Task: estimate the PBEsol result for a single Ti adatom on Rh(111).
Answer: dTS(ad–Rh), shortest, lowest-barrier hop 2.20 Å, adatom height at the transition state of the easiest hop, relative to the clean surface's outermost atom 1.71 Å, Bader charge at the saddle point of the lowest-barrier hop 1.14 e and absolute value of the Hirshfeld-projected spin moment on the adatom, easiest-hop TS 0.00 μB